First-principles data

Formula & Space group & Case & Method & Remark & Result \\
\hline
La5Ni2Sb & I4/mcm, No. 140 & 121Sb Mössbauer resonance & r²SCAN & - & quadrupole coupling (Sb) 0.92 mm/s; field gradient Vzz (Sb) -2.11 ×10²¹ V/m²; field gradient's asymmetry (Sb) 0.00 \\
Al2BiP & I-42d & - & r2SCAN and r2SCAN+rVV10 & signs depend on the cell's orientation & ions' part of the Pockels coefficient (r41) -0.44 pm/V; ions' part of the Pockels coefficient (r63) -0.69 pm/V \\
R-3m KBiS2(10-14) on I-42d SiO2(100) & - & - & r2SCAN+rVV10 with HSE06 band edges & this method missed its lab check & conduction offset (film less substrate) -2.48 eV \\
BiCrS2 & P2/c, No. 13 & - & r²SCAN & - & states at Fermi level with spin-orbit coupling 0.14 per eV per atom \\
Si0.562N0.438:H glass (11 at.% H, density 2.552 g/cm³) & - & - & r2SCAN+rVV10 & a learned potential made the glass & mean coordination 3.542 \\
AlBa2Ge & P21/m, No. 11 & - & r²SCAN & - & energy of formation -0.50 eV per atom \\
AgGe3Te4 & Pm, No. 6 & - & r2SCAN+rVV10 & - & elastic constant (C46) 4.4 GPa \\
As2MnRh & P-3m1, No. 164 & - & r2SCAN+SOC & - & orbital moments (spins along c, Mn) 0.012 μB; orbital moments (spins along c, Rh) 0.014 μB; orbital moments (spins along c, As) 0.006 μB; orbital moments (spins along [120], Mn) 0.022 μB; orbital moments (spins along [120], Rh) 0.022 μB; orbital moments (spins along [120], As) 0.005 μB \\